DFT results

Task: estimate the DFT-r2SCAN result for MnCoSr2O5 (space group P4/mmm).
Answer: maximum site-projected spin moment 3.080 μB

Task: estimate the SevenNet-l3i5 (machine-learned potential) result for TaScGe4(110) surface (space group F222) (6.7 Å film).
Answer: surface energy γ 1.1 J m⁻²

Task: estimate the WC result for Be3CdSSe3 (space group R3m).
Answer: calculated largest spacing between adjacent energy levels near the Fermi level 2.627 eV and calculated energy of the lowest unoccupied state relative to the highest occupied state 2.627 eV

Q: What does r²SCAN+rVV10 give for neutral V_Te (site 6 of 6) in SnGe2Sb6S3Te9 (space group Cm) (42-atom cell, from the pure elements)?
A: The formation energy E_f is 1.8 eV.

Task: estimate the DFT-PBEsol result for C14 Laves phase Li2Ca(10-10) surface (10.6 Å film).
Answer: surface energy γ 0.5 J m⁻²

Task: estimate the RPBE result for the (11-20) surface of Cu2AsBr (space group P3m1) (3.5 Å film) (remark: doubtful).
Answer: mean density of states in a window of roughly ±0.2 eV centred on E_F 0.254 states/eV per atom

In experiments on As2S3 (amorphous), the optical gap is 2.5 eV (absorption energy).
Task: estimate the DFT (LDA) result for arsenic trisulfide (space group C2/m).
Answer: calculated largest spacing between adjacent energy levels near the Fermi level 0.711 eV and calculated energy of the lowest unoccupied state relative to the highest occupied state 0.711 eV

Task: estimate the DFT-PBEsol result for BiNaSe2(11-20) surface (space group R3m) (4.9 Å film).
Answer: calculated E_g (direct) 1.457 eV

Task: estimate the DFT (LDA) result for Ge substituting for Ga (next to 3 As and 1 P) in CuPt-ordered Ga2PAs (space group R3m) (1 in 14) (remark: doubtful: it includes the strain energy of another functional's geometry).
Answer: ΔE_sub 1.5 eV

Q: What does DFT-PBE give for neutral V_Ga (site 1 of 4) in AlGa4InN6 (space group P3m1) (36-atom cell)?
A: The calculated largest spacing between adjacent energy levels near the Fermi level is 0.301 eV and the calculated energy of the lowest unoccupied state relative to the highest occupied state is 0.000 eV.

Q: What does SevenNet-0 (machine-learned potential) give for rutile iridium oxide(100) surface (11.4 Å film)?
A: The surface energy γ is 1.1 J m⁻².

Q: What does DFT-PBEsol give for PtMnSb(110) surface (space group F-43m) (8.8 Å film)?
A: The mean density of states in a window of roughly ±0.2 eV centred on E_F is 0.398 states/eV per atom, the spin polarization near E_F is 33.74 % and the maximum site-projected spin moment is 4.271 μB.

Task: estimate the DFT-PBEsol result for a neutral Ti-on-Sr antisite in tetragonal SrTiO3 (space group I4/mcm) (40-atom cell).
Answer: average outward displacement of the defect's nearest neighbors -0.088 angstrom and largest atomic shift in the host crystal 0.569 angstrom

Q: What does DFT (LDA) give for RuTaO4 (space group Cmmm)?
A: The lattice parameter along the a axis is 6.430 angstrom, the cell parameter along the b axis is 6.538 angstrom, the unit cell dimension c is 3.091 angstrom, the ρ is 8.843 g/cm3, the average nearest-neighbor distance is 1.984 angstrom and the smallest interatomic separation is 1.974 angstrom.

Task: estimate the revTPSS result for SnGe2 (space group P-3m1) (remark: doubtful).
Answer: mean density of states in a window of roughly ±0.4 eV centred on E_F 0.154 states/eV per atom

Q: What does HSEsol give for AlScInYN4(010) surface (space group Cm) (8.8 Å film)?
A: The conduction band minimum below the vacuum level is 2.6 eV.

Task: estimate the DFT-PBE result for a sheet of VSnSSe3 (space group Cm) (2 layers) (remark: doubtful).
Answer: electron work function 5.6 eV

Task: estimate the B3LYP result for ScAlN2 (space group P-4m2) (remark: doubtful: it includes the strain energy of another functional's geometry).
Answer: mixing energy relative to AlN and ScN in the F-43m structure 115.8 meV/atom

Q: What does DFT-PBEsol give for neutral V_Ga (site 3 of 4) in ordered In0.2Ga0.8Sb (space group Cm) (30-atom cell)?
A: The average outward displacement of the defect's nearest neighbors is -0.339 angstrom and the largest atomic shift in the host crystal is 0.440 angstrom.

In experiments on GaAs (zinc-blende, F-43m), the surface energy is 0.86 J/m² ((110) face).
Q: What does DFT-PBE give for 2H-gallium arsenide(10-10) surface (3.5 Å film) (remark: doubtful: it includes the strain energy of another functional's geometry)?
A: The surface energy γ is 0.4 J m⁻².

Task: estimate the rev-vdW-DF2 result for a neutral V interstitial in WVS4 (space group P-6m2) (24-atom cell, from the pure elements) (remark: doubtful: the cells may differ in a second way, such as a distortion that only some of them made, so their differences needn't come from the stated change).
Answer: formation energy E_f -1.0 eV

Q: What does DFT-PBE give for PtZrGe2 (space group Pmn21)?
A: The lattice parameter along the a axis is 4.111 angstrom, the cell parameter along the b axis is 6.281 angstrom, the unit cell dimension c is 5.614 angstrom, the ρ is 9.889 g/cm3, the average nearest-neighbor distance is 2.614 angstrom and the smallest interatomic separation is 2.555 angstrom.

Task: estimate the DFT-PBEsol result for Cs2GeCS (space group P-6m2).
Answer: E_form 0.3 eV per atom

Task: estimate the DFT-PBE result for CuCo (space group C2/m).
Answer: smallest interatomic separation 2.427 angstrom